Computed values

According to HSE06, orthorhombic SrZnOTe (Cmc21, #36) has a calculated lowest direct band-gap energy E_dir of 2.749 eV.
According to SCAN, monoclinic Bi2Sb2STe5 (Cm, #8) has a calculated lowest direct band-gap energy E_dir of 0.205 eV.
According to N12-SX, the (11-20) facet of rhombohedral CdS (R3m, #160) (film 4.1 angstroms in thickness) has a calculated lowest direct band-gap energy E_dir of 3.353 eV. When bulk CdS (P63mc) is measured, the band gap is 2.4 eV (bulk).
At the PBEsol level, the (110) surface of LaPtAs (I41md) (5.9 Å film) shows a calculated lowest direct band-gap energy E_dir of 0.315 eV.